Computed values

Compound, Space group, Method, Hyperbolic spectral bandwidth Δ(ħω) [eV], Mean imaginary part of the interband dielectric function from 800 to 2500 nm
In12Mg6Sn, R-3m, r²SCAN, 0.00, 90
CaGaGeRh3, P-6m2, r²SCAN, 0.00, 27